{"formula": "monoclinic ZrO2, space group P21/c, doped with scandium (6.25% of cation sites) and containing 1.56% compensating oxygen vacancies", "case": "polar-phase (001) in-plane lattice, ε_∥ = -3%, this phase in its lowest-energy epitaxial orientation, single quasirandom Zr30Sc2O63 supercell", "xc": "DFT-r2SCAN", "remark": "not checked against measurements", "mean static permittivity (at fixed strain)": 18.5, "static permittivity normal to the film (at fixed strain, with its long axis along the film's normal and its twofold axis in the film's plane)": 16.1, "mean optical permittivity": 4.83, "lowest principal static permittivity (at fixed strain)": 15.8, "middle principal static permittivity (at fixed strain)": 19.4, "highest principal static permittivity (at fixed strain)": 20.2}
{"formula": "HfO2 in the polar orthorhombic Pca2_1 structure with Al replacing 6.25% of the cations and O vacancies on 1.56% (compensating) and 3.12% (uncompensated) of the O sites", "case": "zero external stress, random alloy modelled by one Hf30Al2O61 SQS", "xc": "DFT-PBEsol", "remark": "not checked against measurements", "mean static permittivity (at fixed strain)": 22.7, "mean optical permittivity": 5.52, "static permittivity along the long axis a (at fixed strain)": 20.1, "static permittivity along b (at fixed strain)": 24.4, "static permittivity along the polar axis c (at fixed strain)": 23.4}
{"formula": "monoclinic P21/c ZrO2", "case": "epitaxially strained to the (011) plane of the polar phase at +2% biaxial strain, in its own lowest-energy orientation", "xc": "r2SCAN+rVV10", "remark": "not checked against measurements", "mean static permittivity (at fixed strain)": 22.4, "static permittivity normal to the film (at fixed strain, with its long axis at about 45° to the film's normal, its twofold axis in the film's plane and the normal within its obtuse angle)": 24.0, "mean optical permittivity": 5.11, "lowest principal static permittivity (at fixed strain)": 20.4, "middle principal static permittivity (at fixed strain)": 22.7, "highest principal static permittivity (at fixed strain)": 24.1}
{"formula": "monoclinic HfO2, space group P21/c, doped with indium (6.25% of cation sites) and containing 1.56% compensating oxygen vacancies", "case": "polar-phase (111) in-plane lattice, ε_∥ = 0%, this phase in its lowest-energy epitaxial orientation, single quasirandom Hf30In2O63 supercell", "xc": "DFT-r2SCAN", "remark": "not checked against measurements", "mean static permittivity (at fixed strain)": 25.0, "static permittivity normal to the film (at fixed strain, with its long axis at about 55° to the film's normal, its twofold axis at about 55° to the film's normal and the normal within its acute angle)": 20.9, "mean optical permittivity": 4.50, "lowest principal static permittivity (at fixed strain)": 15.4, "middle principal static permittivity (at fixed strain)": 22.7, "highest principal static permittivity (at fixed strain)": 36.8}